Calculated properties

When the Al adatom on Al/Cu-terminated D513 Cu2Al3(10-10) (ideal cut, lowest-energy termination) is calculated with r2SCAN meta-GGA (remark: not checked against measurements; this ideal face wouldn't be stable in equilibrium), the effective formation energy (against the bulk, stoichiometric crystal at 300 °C) is -0.15 eV.
We ran GGA-PBEsol on the Zr adatom on Si/Zr-terminated C49 ZrSi2(001) (ideal cut) (remark: not checked against measurements; its lowest form is Zr on Si's site plus Si adatom; uses lower magnetic states in which it wasn't relaxed; this ideal face wouldn't be stable in equilibrium) and found that its effective formation energy (against the bulk, stoichiometric crystal at 300 °C) is 2.06 eV.